Simulation summary

Pb3Nb4O13 (space group R3m, rhombohedral) | HSE06 hybrid DFT | computed minimum direct band gap: 3.94 eV
Cs2NaBF6 (space group Fm-3m) | HSE06 hybrid DFT | computed minimum direct band gap: 8.36 eV
BaSrHf2O6 (space group Imm2) | HSE06 hybrid DFT | computed minimum direct band gap: 5.58 eV
Ba2ThSe6 (space group I41/amd) | HSE06 hybrid DFT | computed minimum direct band gap: 1.10 eV
LuWO4Cl (space group P-1) | r2SCAN+rVV10 | computed minimum direct band gap: 4.11 eV
Mn2OSe (space group P-4m2, tetragonal) | r2SCAN meta-GGA | computed minimum direct band gap: 1.48 eV
Li2Be(CO3)2 (space group R3, rhombohedral) | HSE06 hybrid DFT | computed minimum direct band gap: 5.09 eV
RbBa2Br5 (space group I4/mcm, tetragonal) | HSE06 hybrid DFT | computed minimum direct band gap: 5.42 eV
Cs2SnCl4 (space group I4/mmm, tetragonal) | HSEsol | computed minimum direct band gap: 1.93 eV | mass per unit volume: 3.37 g/cm³ | E_compound − E_competing phases: 17 meV per atom
GdYF6 (space group Pmc21, orthorhombic) | r2SCAN meta-GGA | computed minimum direct band gap: 6.41 eV
MoB3P5 (space group P63mc, hexagonal), spin-restricted | r2SCAN meta-GGA | computed minimum direct band gap: 0.96 eV
NbI3Br2 (space group P63/mmc, hexagonal) | optB86b-vdW | computed minimum direct band gap: 1.54 eV